Simulation summary

crystal & space group & case & theory & remark & result \\
\hline
S at the asymmetric 104° grain boundary (2 -3 5)/(-1 0 -1) in MnP-type NiSi & - & lowest arrangement found, 3.16 solute atoms per nm² & RPBE & not checked against measurements; the solute changed the boundary's structure; counted from an added atom in the bulk, though it's lower there on a host's site; a lower structure may exist & segregation energy from an interstitial site in bulk NiSi (negative if bound) (mean per solute atom) -2.92 eV \\
interstitial H near the interfaces of the Hf$_{0.5}$Zr$_{0.5}$O$_{2}$/SiO$_{2}$/Si(001) structure & - & 3.1 Å into the amorphous Hf0.5Zr0.5O2 from interface 2, the first interface of SiO2 with Hf0.5Zr0.5O2, bonded to 1 O at charge +1, bonded to 2 Hf + 1 Zr at charge -1 & HISS & one site in one model; one charge is only metastable; the glass itself may hold the carrier; the H stays a proton, with its electrons on the stack's own atoms; the same calculation in HSE06 missed its lab check & thermodynamic transition level ε(+1/0) relative to the Si valence band maximum 1.77 eV \\
HfZrO4 & Pc & Si on Hf's site, polar orthorhombic phase, Hf and Zr in alternate (001) planes, charge -1, C1 symmetry, local vibrational mode: the only one, mainly a stretch of O-Si & RPBE at r2SCAN's lattice & its lab check passed, but had no case like this & wave number within the harmonic approximation 784 cm^-1 \\
amorphous GeSe & - & reaction Ge-Se + HF → Ge-F + H-Se of one molecule with one Ge-Se bond, at one 2.4 Å bond picked as typical, with the attacked Ge bonded to 4 Se, and the leaving Se to 2 Ge at an angle of 98° to the bond & PBE0-D3(BJ) on r2SCAN+rVV10 geometries & a learned potential made the glass; the highest of 2 saddles & computed gamma-point energy gap of the simulation cell at the TS geometry 1.79 eV \\
SiO2 on 4H-SiC(1-100) & - & O atom (bonded to 1 H at 0.96 Å and 1 Si at 1.64 Å with an angle of 114°; bonded to the added H; 1.7 Å into the amorphous SiO2 from the interface) at interstitial H (charge 0; spin moment 1 μB; 1.8 Å into the amorphous SiO2 from the interface) in a stack & PBEsol ΔSCF on HSE06 geometries & atoms' shifts narrowly missed their lab check; one small model of the interface; its carriers may lie in a trap of the stack's own; the H stays a proton, with its electrons on the stack's own atoms & initial-state O 1s binding energy shift relative to the same atom in the defect-free structure -0.43 eV; final-state contribution to the O 1s core-level shift relative to the same atom without the defect 0.48 eV \\
amorphous InGaZnO_x (In/Ga/Zn molar ratio 1/3/6) & - & O atom (bonded to 1 Ga and 2 Zn at 1.83 to 1.93 Å), quenched sample no. 8, free of defects & r2SCAN with semicore states & such values missed their lab check; a learned potential made the glass & C_Q(¹⁷O) 4.21 MHz \\
the reaction HCOOH* → CHOH* + O* on Ru(10-15) precovered with 5.9 C2H5 per nm² & - & 1.35 nm² cell & optB88-vdW//rev-vdW-DF2 & not checked against measurements; the layer rearranges into a higher form than its reference, and a lower one may exist; the layer rearranges into a lower form than its reference; the layer has a lower arrangement that the search missed; the search may have missed a lower arrangement of the layer & ΔE of reaction with adsorbates at infinite separation -0.62 eV \\
homogeneous gas-phase silylation step Co(CH$_{2}$CHCH$_{2}$)(CO)$_{3}$ + Si$_{2}$Cl$_{6}$ → Co(SiCl$_{3}$)(CO)$_{3}$ + SiCl$_{3}$CH$_{2}$CHCH$_{2}$ & - & - & ωB97X-D3(BJ) & - & ΔS‡ (298 K, 1 bar, singlet path, vs. separated reactants) -212.7 J/(mol K); ZPE contribution to ΔH‡ relative to the separated reactants on the singlet surface 3.9 kJ mol⁻¹ \\